Calculated properties

| crystal | space group | case | theory | computed band gap [eV] |
|---|---|---|---|---|
| Na2AgAsS4 (1 0 0) surface | I-4 | 3.5 Å slab | LDA | 1.98 |
| Ru7Co (11-20) surface | P-6m2 | 4.0 Å slab | PBEsol | 0.00 |
| KNaZn2BiSb | Cm | - | r2SCAN | 0.19 |
| Ta2Ru (0 0 1) surface | I4/mmm | 9.7 Å slab | PBEsol | 0.00 |
| La6GeTe5 | C2/m | (010) surface, 6.7 Å film | HSE06 | 0.00 |
| SrCaAu2Zn2 (11-20) surface | P-3m1 | 11.3 Å slab | HSE06 | 0.00 |
| CaRhSi (1 0 0) surface | P4/nmm | 4.1 Å slab | rev-vdW-DF2 | 0.00 |
| ordered Hg0.25Zn0.75S (11-20) surface | P3m1 | 5.8 Å slab | HISS | 3.52 |